Simulation summary

ligand exchange reaction [Cd(C3H4N2)(H2O)5]²⁺ + C3H4N2 → [Cd(C3H4N2)2(H2O)4]²⁺ + H2O in water, ligand, in any protonation state: imidazole by LC-ωPBE-D3(BJ)/SMD//B3LYP-D4 with no outer waters (remark: the same calculation in ωB97M-V/SMD missed its lab check; the method's mean absolute error on like measurements is 10.4 log units) -> log stability constant (log₁₀ K) at 25 °C 3.7
aqueous-phase ligand exchange [VO(H2O)5]²⁺ + H2PO4⁻ → [VO(H2PO4)(H2O)4]⁺ + H2O, ligand, in any protonation state: phosphate by ωB97M-V/C-PCM//B3LYP-D4 with no outer waters (remark: the same calculation in ωB97M-V/SMD missed its lab check) -> log stability constant (log₁₀ K) at 25 °C 14.4
[V(H2O)6]³⁺(aq) + C5H7O2⁻(aq) ⇌ [V(C5H7O2)(H2O)4]²⁺(aq) + 2 H2O, ligand, in any protonation state: acetylacetonate by PBE0-D3(BJ)/SMD//B3LYP-D4 with 12 explicit outer waters (remark: the same calculation in ωB97M-V/SMD missed its lab check; the method's mean absolute error on like measurements is 3.3 log units) -> log stability constant (log₁₀ K) at 25 °C 14.5
ligand exchange reaction [Ru(C3H4N2)(H2O)5]²⁺ + C3H4N2 → [Ru(C3H4N2)2(H2O)4]²⁺ + H2O in water, ligand, in any protonation state: pyrazole by PBE0-D3(BJ)/SMD//B3LYP-D4 with 12 explicit outer waters (remark: the same calculation in ωB97M-V/SMD missed its lab check; the method's mean absolute error on like measurements is 3.3 log units) -> log stability constant (log₁₀ K) at 25 °C 8.1